Simulation summary

Crystal & Symmetry & Case & Theory & Remark & Result \\
\hline
beta-Cr$_{2}$N & - & +3% strain along the [1$\bar{1}$00] axis, no transverse cell relaxation & PET-OMat-S (machine-learned potential) & - & E$_{strain}$ 9.071 meV/atom; uniaxial stress (tension positive) 9.645 GPa \\
Ba$_{2}$ZrS$_{2}$Te$_{2}$ & I4/mmm & +3% strain along the [001] axis, no transverse cell relaxation & mBEEF & - & E$_{strain}$ 4.557 meV/atom; uniaxial stress (tension positive) 1.512 GPa \\
PdPt$_{4}$Ni$_{3}$ & I4/mmm & +1.5% (110) biaxial strain, out-of-plane dimension fixed & PET-OMat-S (machine-learned potential) & - & E$_{strain}$ 8.645 meV/atom; mean biaxial stress (tension positive) 6.392 GPa \\
ordered In$_{4.5}$Ga$_{0.5}$Pb & P4/mmm & ε$_{biax}$ = +1% in the (010) plane & PET-OMat-S (machine-learned potential) & - & E$_{strain}$ -0.199 meV/atom; mean biaxial stress (tension positive) -0.097 GPa \\
Ca3SiO & Pnma & -0.5% biaxial strain in the (010) plane & PBEsol & - & E$_{strain}$ 0.515 meV/atom; mean biaxial stress (tension positive) -0.708 GPa \\
Ba$_{2}$IrO$_{4}$ & I4/mmm & ε$_{biax}$ = -2% in the (001) plane & PET-OMat-S (machine-learned potential) & - & E$_{strain}$ 10.61 meV/atom; mean biaxial stress (tension positive) -5.713 GPa \\
Cd$_{2}$Zn$_{3}$STe$_{4}$ & R3m & [1$\bar{1}$00], [11$\bar{2}$0] shear strain component = +6.75% & r²SCAN & - & E$_{strain}$ 7.184 meV/atom; σ$_{shear}$ 1.108 GPa \\
TiMoMn$_{4}$ & F$\bar{4}$3m & ε$_{biax}$ = -1.6% in the (001) plane & PBEsol & - & E$_{strain}$ 5.701 meV/atom; mean biaxial stress (tension positive) -4.640 GPa \\
SnHg$_{3}$S$_{4}$ & P$\bar{4}$3m & ε$_{biax}$ = -1% in the (001) plane & r²SCAN+SOC & - & E$_{strain}$ 0.538 meV/atom; mean biaxial stress (tension positive) -0.314 GPa \\
ordered Sn$_{0.75}$Ge$_{0.25}$O$_{2}$ & Pmmm & ε$_{biax}$ = +0.5% in the (010) plane & rigid-ion Morse (force field) & - & E$_{strain}$ 0.854 meV/atom; mean biaxial stress (tension positive) 2.415 GPa \\
YCrO3 & Pnma & -0.8% uniaxial strain along [100] & PET-OMat-S (machine-learned potential) & not the ground state & E$_{strain}$ 0.528 meV/atom; uniaxial stress (tension positive) -1.901 GPa \\
Pd$_{8}$Ni$_{3}$Pt & P1 & -1.6% [100] uniaxial strain & EAM (force field) & - & E$_{strain}$ 1.527 meV/atom; uniaxial stress (tension positive) -2.112 GPa \\
SC16 GaAs & - & +2.4% (001) biaxial strain, out-of-plane dimension fixed & bond-order (force field) & - & E$_{strain}$ 11.14 meV/atom; mean biaxial stress (tension positive) 3.909 GPa \\
Y$_{2}$Al$_{3}$Si$_{2}$ & C2/m & -3.6% (100) biaxial strain, out-of-plane dimension fixed & MACE-MPA-0 (machine-learned potential) & - & E$_{strain}$ 34.64 meV/atom; mean biaxial stress (tension positive) -9.014 GPa \\
YSc$_{2}$Pd$_{3}$ & P4/mmm & ε$_{biax}$ = +0.8% in the (001) plane & r²SCAN & doubtful & E$_{strain}$ 1.364 meV/atom \\
zinc-blende MnTe & - & ε$_{biax}$ = +0.75% in the (111) plane & MACE-MPA-0 (machine-learned potential) & - & E$_{strain}$ 0.721 meV/atom; mean biaxial stress (tension positive) 0.467 GPa \\